Simulation summary

Compound  System  Theory  Remark  Result
Si–O bond-breaking reaction of water with SiF₃-OSi(OH)₃ (a cluster mimicking SiO₂) promoted by aqueous ethane-1,2-diamine  3 extra explicit H2O, [etchant] = 1 M, associative pathway  PBE0-D3(BJ)/SMD//B3LYP-D4  this method missed its lab check  Δ‡G at 25 °C (greatest increase from the reactants or any preceding local minimum) 47.0 kJ/mol; decadic logarithm of the Eyring–Polanyi rate per bond in s⁻¹ at 25 °C with etchant at 1 mol dm⁻³ 4.6
aqueous cleavage of the Si-O bond of SiF3-OSi(CH3)3 (a cluster model of a silylated oxide or low-k film) by water  +3 explicit H2O, pure H2O, associative  ωB97M-V/SMD//B3LYP-D4  this method missed its lab check; a lower path may exist  Δ‡G at 25 °C (greatest increase from the reactants or any preceding local minimum) 65.3 kJ/mol; base-10 logarithm of the per-bond Eyring rate (s⁻¹) in neat water at 25 °C 1.4
hydrolysis of the Si–N linkage of the SiF₂-NH moiety in a ring-shaped silicon nitride model cluster, SiF₂NH(SiH₂NH)₂, in water with H₃O⁺ acting as the acid  3 extra explicit H2O, [etchant] = 1 M, associative pathway  r2SCAN-D4/SMD//B3LYP-D4  this method missed its lab check; ωB97M-V's Si-N barriers are far below those from measured etch rates  Δ‡G at 25 °C (greatest increase from the reactants or any preceding local minimum) 64.4 kJ/mol; decadic logarithm of the Eyring–Polanyi rate per bond in s⁻¹ at 25 °C with etchant at 1 mol dm⁻³ 1.5
Si–Br bond rupture in liquid water by H2O attack on SiH(SiH₃)₂–Br (a model cluster for halogen-etched Si)  +3 explicit H2O, pure H2O, associative  ωB97M-V/SMD//B3LYP-D4  this method missed its lab check; rough, as its top isn't a saddle  Δ‡G at 25 °C (greatest increase from the reactants or any preceding local minimum) 22.8 kJ/mol; base-10 logarithm of the per-bond Eyring rate (s⁻¹) in neat water at 25 °C 8.8
aqueous Ge-Sn scission with HF as the etching species (Ge(OH)₃-SnH₃ cluster for GeSn)  microsolvated by 3 extra waters, 1 mol/L etchant, associative route, not the most favorable path found  r2SCAN-D4/SMD//B3LYP-D4  this method missed its lab check; the vibrations don't confirm a saddle  Δ‡G at 25 °C (greatest increase from the reactants or any preceding local minimum) 127.1 kJ/mol
the aqueous cleavage of the Si-O bond of Si(OH)3-OH by HF2⁻  no further explicit waters, etchant at 1 mol/L, associative path  LC-ωPBE-D3(BJ)/SMD//B3LYP-D4  this method missed its lab check; with so few waters the separated reactants lie too high, so the etchant seems too reactive  Δ‡G at 25 °C (greatest increase from the reactants or any preceding local minimum) 40.1 kJ/mol; decadic logarithm of the Eyring–Polanyi rate per bond in s⁻¹ at 25 °C with etchant at 1 mol dm⁻³ 5.8
aqueous cleavage of the Si-O bond of SiH(OH)2-OSiH3 (a cluster model of hydrogen silsesquioxane) by acid hydrolysis with H3O⁺  3 extra explicit H2O, [etchant] = 1 M, associative pathway  PBE0-D3(BJ)/SMD//B3LYP-D4  this method missed its lab check; probably too high, as the hydronium must stay beside the bond  Δ‡G at 25 °C (greatest increase from the reactants or any preceding local minimum) 84.1 kJ/mol; decadic logarithm of the Eyring–Polanyi rate per bond in s⁻¹ at 25 °C with etchant at 1 mol dm⁻³ -1.9
the aqueous cleavage of the Ga-O bond of Ga(OH)2(H2O)-OZn(OH)(H2O)2 (a cluster model of an oxide of In, Ga, Zn or Sn, such as IGZO or ITO) by oxalic acid  3 further explicit waters, etchant at 1 mol/L, a path on which the metal first binds the new group  LC-ωPBE-D3(BJ)/SMD//B3LYP-D4  this method missed its lab check; rough, as its top isn't a saddle; the metal has fewer neighbors than in many solids, so may react far more easily than its film; the metal may hold too few waters; ωB97M-V's barriers on metals are below measured ones; forms with a further bridge, which can be much lower, were left out  Δ‡G at 25 °C (greatest increase from the reactants or any preceding local minimum) 40.9 kJ/mol; decadic logarithm of the Eyring–Polanyi rate per bond in s⁻¹ at 25 °C with etchant at 1 mol dm⁻³ 5.6
reaction in which HF in water splits the Si–N bond of Si(NH₂)-NH at one vertex of a Si₄(NH)₆ cage mimicking silicon nitride (all other vertices bearing H)  3 extra explicit H2O, [etchant] = 1 M, direct route, no adduct  LC-ωPBE-D3(BJ)/SMD//B3LYP-D4  this method missed its lab check; ωB97M-V's Si-N barriers are far below those from measured etch rates  Δ‡G at 25 °C (greatest increase from the reactants or any preceding local minimum) 3.8 kJ/mol; decadic logarithm of the Eyring–Polanyi rate per bond in s⁻¹ at 25 °C with etchant at 1 mol dm⁻³ 12.1
aqueous reaction of water with the SiGe model cluster GeH₂(SiH₃)-SiH₃ that breaks the Ge–Si bond  direct mechanism in pure water, no adduct, 3 extra explicit H2O  DLPNO-CCSD(T)/CBS//B3LYP-D4 plus ωB97M-V/SMD solvation  this method missed its lab check; ωB97M-V's barriers for Ge and SiGe are far above those from measured etch rates  Δ‡G at 25 °C (greatest increase from the reactants or any preceding local minimum) 211.4 kJ/mol; base-10 logarithm of the per-bond Eyring rate (s⁻¹) in neat water at 25 °C -24.2
the aqueous cleavage of the Si-N bond of Si(NHSiH3)(NH2)2-NHSiH3 (a cluster model of silicon nitride) by acid hydrolysis with H3O⁺  3 further explicit waters, etchant at 1 mol/L, associative path  ωB97M-V/SMD//B3LYP-D4  this method missed its lab check; probably overstates the barrier, as another protonated group would leave first; ωB97M-V's Si-N barriers are far below those from measured etch rates  Δ‡G at 25 °C (greatest increase from the reactants or any preceding local minimum) 66.8 kJ/mol; decadic logarithm of the Eyring–Polanyi rate per bond in s⁻¹ at 25 °C with etchant at 1 mol dm⁻³ 1.1
neutral Si–N hydrolysis of Si(OH)₃-NH₂ (Si3N4 cluster model) in water  no further explicit waters, etchant at 1 mol/L, associative path  ωB97M-V/SMD//B3LYP-D4  this method missed its lab check; ωB97M-V's Si-N barriers are far below those from measured etch rates  Δ‡G at 25 °C (greatest increase from the reactants or any preceding local minimum) 90.2 kJ/mol; base-10 logarithm of the per-bond Eyring rate (s⁻¹) in neat water at 25 °C -3.0